Simulation summary

formula, symmetry, system, theory, remark, result
FeB2O4, C2/c, "neutral B-on-Fe antisite, 28-atom cell", DFT-PBEsol, not the ground state; doubtful: two programs disagree under PBEsol, spin polarisation near the Fermi level -99.97 %
BaHBrCl, Pm, -, rSCAN, doubtful, hole mass (harmonic mean over directions) 1.118 m_e
CaScNi2Al4, "Amm2, orthorhombic", "(010) surface, film thickness 4.0 Å", PBEsol+DMFT, -, calculated band gap 0.00 eV
TiNbGa6, P4/mmm, "Pb substituting for Ga (next to 8 Ga and 4 Nb), 1 in 24", hybrid DFT (HSE06), -, density of states within about 0.4 eV of the Fermi level 0.202 states/eV per atom
InSbTe3, "Pnma, orthorhombic", "ultrathin sheet, 3 ML", r²SCAN+D3(BJ), -, electron affinity 4.41 eV
In4GaAl3Sb8, Fmm2, "neutral Al-on-In antisite, 32-atom cell", HSE12, -, calculated widest gap near the Fermi level 1.201 eV; calculated gap between filled and empty levels 1.201 eV
Pb4GeTe5, "I4, tetragonal", "(110) surface, film thickness 21.3 Å", DFT (r2SCAN), -, ionization potential 4.60 eV
Fe6CoNi3, "P4mm, tetragonal", -, SevenNet-l3i5 (machine-learned potential), -, shear modulus (Hill average) 71.01 GPa; Young's modulus (Hill average) 168.1 GPa; elastic constant C11 218.8 GPa; elastic constant C12 2.53 GPa; elastic constant C13 58.38 GPa; elastic constant C33 127.2 GPa
MgZrPd, "P31m, trigonal", "Vac_Mg (q = 0) defect, cell size N_atoms = 27", DFT (r2SCAN), -, mean outward shift of the defect site's first shell of neighbours -0.524 Å; largest shift of a host atom 2.486 Å
Ir2Al3, "P-3m1, trigonal", "Vac_Al (q = 0) defect (6-fold site), cell size N_atoms = 45", OFR2, -, density of states within about 0.4 eV of the Fermi level 0.481 states/eV per atom
CaMgV4O10, Amm2, -, hybrid DFT (HSE06), doubtful: the cell and its end members may not have kept one structure, energy of mixing from MgV2O5 and CaV2O5 in the Cmcm structure 14.81 meV/atom
BaYBSe4, P21/m, "I substituting for Se (site 1 of 3), 1 in 16", r²SCAN+D3(BJ)-ATM, -, substitution energy 0.72 eV
La4MgIn3, "R-3m, rhombohedral", -, r²SCAN+SOC, doubtful: it includes the strain energy of another functional's geometry, formation energy -0.54 eV per atom
enargite-type Cu3SbS4, -, -, DFT (LDA), -, density of states within about 0.4 eV of the Fermi level 0.252 states/eV per atom
Rh2Cu, P-3m1, "Zn substituting for Cu, 1 in 9", PET-OMat-S (machine-learned potential), -, substitution energy -0.69 eV
Au5Zn2Ga2, "C2/m, monoclinic", "(001) surface, film thickness 10.5 Å", DFT-PBEsol, doubtful, density of states within about 0.2 eV of the Fermi level 0.266 states/eV per atom
V2MoMn, "F-43m, cubic", -, DFT-PBEsol, -, volume 12.7 Å³ per atom
Zr6B3N2, "C2/m, monoclinic", -, DFT (r2SCAN), -, formation energy -1.09 eV per atom
TiNbAl6, "C2/m, monoclinic", -, DFT-PBEsol, -, bulk modulus 122 GPa
B19 TiPt, -, -, hybrid DFT (HSE06), -, calculated band gap 0.00 eV
Ca3Ni2Sn4, "C2/m, monoclinic", "(010) surface, film thickness 4.6 Å", hybrid DFT (HSE06), doubtful: it includes the strain energy of another functional's geometry, surface energy 0.86 J/m²
CaIr4Si2, P42/mnm, "(001) surface, 7.6 Å film", DFT-PBEsol, -, calculated band gap 0.00 eV
InGaAl2O6, "R-3, rhombohedral", "Cd_In defect, 1 out of 4", TASK, -, calculated widest gap near the Fermi level 4.691 eV; calculated gap between filled and empty levels 0.000 eV
SnSi11, "P31m, trigonal", "Vac_Si (q = 0) defect (site 2 of 5), cell size N_atoms = 36", hybrid DFT (HSE06), doubtful, net spin moment of the cell 0.252 μB; largest spin moment on one atom 0.036 μB